DFT results

Q: What does r2SCAN+D3(BJ) give for GeSbTe3 (R-3)?
A: The volume is 32.7 Å³/atom.

Q: What does PBEsol give for high-temperature BaGeO3?
A: The volume is 16.7 Å³/atom.

Q: What does r2SCAN give for Cs2PbO2 (P-1)?
A: The volume is 28.9 Å³/atom.

Task: estimate the SevenNet-0+D3(BJ) (machine-learned potential) result for Sn4PtS10 (C2/m).
Answer: volume 21.4 Å³/atom

Q: What does SCAN give for Be2GeSiAs4 (I-4)?
A: The volume is 19.3 Å³/atom.

Q: What does HSE03 give for CaLa2Zn3 (P4/mmm)?
A: The volume is 26.7 Å³/atom.

Task: estimate the r2SCAN+rVV10+SOC result for HfTi2Te3 (P-62c).
Answer: volume 21.8 Å³/atom

Q: What does HSE06+D3 give for BiSbTe3 (Pmn21)?
A: The volume is 33.9 Å³/atom.

Q: What does SOGGA give for MnReAl (I4mm)?
A: The volume is 12.6 Å³/atom.

Task: estimate the PET-MAD-S 1.6 (machine-learned potential) result for Sr2PbF6 (Immm).
Answer: volume 16.6 Å³/atom

Task: estimate the PET-MAD-S 1.6 (machine-learned potential) result for BaTeSeS (Pmm2).
Answer: volume 30.2 Å³/atom

Q: What does r2SCAN give for CuInGaTe4 (P222)?
A: The volume is 31.4 Å³/atom.